| compound | space group | theory | result |
|---|---|---|---|
| La4Ni3O10 | I4/mmm | r2SCAN+U | average Bader volume per La atom 17.6 Å³; average Bader volume per Ni atom 7.2 Å³; average Bader volume per O atom 11.5 Å³ |
| Ba2CoUO6 | Fm-3m | r2SCAN+U | average Bader volume per Ba atom 22.6 Å³; average Bader volume per Co atom 9.1 Å³; average Bader volume per U atom 13.6 Å³; average Bader volume per O atom 13.3 Å³ |
| LaMg4Pd | Pmma | r2SCAN | 11 component of the elastic stiffness tensor in Voigt notation 66.8 GPa; 12 component of the elastic stiffness tensor in Voigt notation 42.8 GPa; 13 component of the elastic stiffness tensor in Voigt notation 34.8 GPa; 22 component of the elastic stiffness tensor in Voigt notation 59.5 GPa; 23 component of the elastic stiffness tensor in Voigt notation 38.0 GPa; 33 component of the elastic stiffness tensor in Voigt notation 79.7 GPa |
| Li3NiOF3 | P4/mmm | r2SCAN+U | ΔE to next VB (same spin) 0.78 eV |
| AgMn2PaO6 | R3 | r2SCAN+U | ⟨q_Bader⟩(Ag) 0.71 e; ⟨q_Bader⟩(Mn) 1.79 e; ⟨q_Bader⟩(Pa) 2.91 e; ⟨q_Bader⟩(O) -1.20 e |
| C7H13BF3N | P2_1/m | r2SCAN+rVV10 | N 2p orbital occupancy per atom 3.3; mean energy of the filled nitrogen 2p states measured from the valence band edge -4.57 eV; F 2p orbital occupancy per atom 5.6; mean energy of the filled fluorine 2p states measured from the valence band edge -3.12 eV |
| Sc8CN3S4 | R-3m | r2SCAN | absorptive part of the interband relative permittivity at 3 eV 4.8; absorptive part of the interband relative permittivity at 5 eV 7.9 |
| La3Ir2Cu3 | Cmcm | r2SCAN | V/N 22 A^3/atom |